[HSE06+D3] tin diselenide (SnSe₂) in R3̄m, two-dimensional structure, 3L: calculated minimum direct band gap = 1.599 eV [experimental value: SnSe2 (phase not stated): smallest direct gap = 1.97 eV (single crystal, 77 K, allowed direct transitions, n-type, optical absorption)]